a-InGaZnO4 obtained at a quenching rate of 270 K ps⁻¹, O atom (bonded to 3 Ga and 1 Zn; to 2 Ga and 1 Zn without the defect; 2.50 Å from the defect) at an O vacancy holding two H (charge 0; as two H on metals; the missing O was bonded to 2 In and 2 Ga; nearest metals Ga at 1.8 Å, In at 2.1 Å, Ga at 2.4 Å, In at 2.5 Å and In at 3.6 Å) / LAK on r²SCAN geometries (remark: such values missed their lab check; a learned potential made the glass) / ¹⁷O NMR quadrupolar coupling parameter C_Q: 3.54 MHz